the step in which adsorbed ScCl₃ and adsorbed AlCl₂ react to give adsorbed AlCl₃ and adsorbed ScCl₂ on Al/Sc-terminated Al₃Sc(111) was studied in rev-vdW-DF2 (remark: the barrier may be too low, as DFT didn't follow the whole path), where its Sc-Cl distance in the transition state (breaking bond) equals 2.95 Å, its Cl-Al distance in the transition state (forming bond) equals 2.48 Å, its magnitude of the transition state's imaginary frequency (rigid slab) equals 54 cm-1, its net Bader charge on the adsorbate in the transition state equals -1.01 e and its zero-point correction to the forward barrier equals -0.01 eV.